Calculated properties

Compound; Space group; Case; Theory; Volume [Å³/atom]
CSiO4; I41md; under uniaxial strain of +2.4% in the [110] direction; DFT (PBEsol); 9.5